First-principles data

compound	system	functional	remark	result
gas-phase reaction Si(OMe)3(OtBu) → Si(OH)(OMe)3 + Me2C=CH2	-	r²SCAN-D4//PBE0-D3(BJ)	not checked against measurements	reaction enthalpy at 298 K 64.4 kJ/mol
single adatom of Pt on a one-layer-thick MoS₂ sheet	-	GGA-PBEsol	the same calculation in r2SCAN+rVV10 missed its lab check on barriers	hopping diffusion barrier in the easiest direction 0.698 eV
amorphous SiO₂ film surface with an areal OH density of 4.1/nm²	reaction [C4H12NSi]* + Mo(CO)6 → [C4H12NSi]Mo(CO)5* + CO at a full inhibitor layer of bis(dimethylamino)dimethylsilane (bound by SiMe2(NMe2)2 + H* → SiC4H12N* + C2H7N; 2.1 per nm²), less one molecule per cell,, 1.45 nm² cell, gas at 10 Pa	transition-state theory on HSE06-D3(BJ)//r²SCAN+rVV10	not checked against measurements; an unconfirmed saddle; one patch of a glass that a learned potential made; the reference layer relaxed to a lower form; the slab has a lower form; with estimated vibrations	log10 of the rate constant of the reaction from the adsorbed state in s⁻¹ (250 °C) -4.9
S substituting for Co at the coincidence interface of Si-terminated CoSi2(111) with β-Si3N4(0001)	one solute atom per 0.49 nm², matched at 4:1 surface cells, rotated by 0°, Si3N4 strained by -1.2% and -1.2%	r²SCAN	this method missed its lab check; an idealized interface, with no sites tried inside the Si3N4; the fracture surfaces are metastable	Rice-Wang change in the work of separation per solute atom (negative if embrittling) (solute on the CoSi2 fracture surface) -1.00 eV; change in the work of separation per area (solute on the CoSi2 fracture surface) -0.33 J/m²
amorphous In-Ga-Zn oxide (In:Ga:Zn = 5:1:6)	6 Ga atoms, defect-free, quenched sample 1	r²SCAN	such values missed their lab check; a learned potential made the glass	mean size of the quadrupole coupling C_Q of ⁷¹Ga (over all) 18.5 MHz; mean size of the quadrupole coupling C_Q of ⁷¹Ga (over the 5 bonded to 4 O) 17.7 MHz
Gd-doped rocksalt Al₀.₇₅Sc₀.₂₅N with 12.5% of the cation sites substituted	stress-free, one quasi-random Al30Sc12Gd6N48 cell	r²SCAN+rVV10	-	mean Bader charge of Al 2.51 e; mean Bader charge of Sc 1.89 e; mean Bader charge of Gd 1.87 e; mean Bader charge of N -2.27 e
a 6-atom Cu cluster on Ag(111)	lowest flat-lying form	r²SCAN+rVV10	-	shortest Cu-Cu distance within the cluster 2.45 Å; shortest distance to a surface Ag atom 2.53 Å; net Bader charge on the cluster 0.19 e; net Hirshfeld spin moment on the cluster 0.0 μB; adhesion energy against the free cluster frozen in this shape (positive if bound) 7.59 eV
reaction AlH* → Al* + H* on the Al/Ni-terminated NiAl(110) surface	-	RPBE//rev-vdW-DF2	this method puts whole depositions too far uphill	reaction energy (each species adsorbed separately) 0.43 eV